DFT-HSE06 predicts that Pb<sub>2</sub>Pt (space group No. 140) (remark: doubtful: it includes the strain energy of another functional's geometry) has a formation energy of -0.23 eV atom⁻¹.
DFT-PBEsol gives a (100) film of Ir<sub>2</sub>Ti<sub>2</sub>Y (about 8 Å thick (on the ordered crystal's own axes), with Co for the outermost Ir) a mean nearest-neighbour (NN) spacing of 2.432 Å, a vertical distance between the top and bottom atoms of 6.119 Å and a distance from a substituent to the closest unsubstituted atom of the slab of 2.176 Å.
vdW-DF-cx predicts that a selenium-for-oxygen substitution in Zr<sub>3</sub>O (space group No. 167) (1 in 8) has an electronic density of states near the Fermi level (within about 0.4 eV) of 0.672 states/eV per atom.
DFT-PBEsol gives the Ni<sub>4</sub>Pd<sub>4</sub>Pt (110) surface (space group No. 139) (11.3 Å film) an electronic density of states near the Fermi level (within about 0.2 eV) of 1.558 states/eV per atom, a spin polarization near the Fermi level of -67.15 % and a maximum local spin moment of 0.875 μB.
TASK gives a sheet of scandium(III) selenide (Sc<sub>2</sub>Se<sub>3</sub>) a VBM depth below vacuum of 6.91 eV.
rev-vdW-DF2 predicts that a neutral vacancy on the titanium sublattice (site 1 of 2) in ordered TiMoS<sub>0.5</sub>Se<sub>3.5</sub> (space group No. 156) (36-atom cell, from the pure elements) (remark: doubtful: the cells may differ in a second way, such as a distortion that only some of them made, so their differences needn't come from the stated change) has an energy of formation of 4.26 eV.
HSE06+D3(BJ) gives a sheet of ordered PdTeSe<sub>0.5</sub>S<sub>0.5</sub> an electronic density of states near the Fermi level (within about 0.4 eV) of 0.319 states/eV per atom.
HISS gives a neutral vacancy on the oxygen sublattice (site 2 of 3) in trivanadium heptoxide (V<sub>3</sub>O<sub>7</sub>) (space group No. 59) (40-atom cell) (remark: doubtful) a calculated largest E<sub>g</sub> near the Fermi energy of 1.542 eV, a total spin magnetic moment of the cell of 6 μB and a maximum local spin moment of 0.865 μB.